Computed values

## indium bismuthide (InBi) [P42/mnm]
M06-2X results
remark: doubtful: the run may have ended in a false, metastable or unconverged electronic or spin state
calculated min. direct gap: 1.085 eV

## In2SeTe [Cm], +3% uniaxial strain along [010], other dimensions held
r2SCAN+D3(BJ) results
remark: doubtful: it relaxed to a cell whose proportions differ from the given one's by over 8%
calculated min. direct gap: 1.066 eV

## Ag2SSe3Y2 [Cm], at 4 GPa
HISS results
calculated min. direct gap: 2.778 eV

## 6H-SiC [P63mc], +1.6% biaxial strain in the (0001) plane
GLLB-SC results
calculated min. direct gap: 4.412 eV
experimental value: unstrained SiC (3C, F-43m): smallest direct gap 6.0 eV (298 K)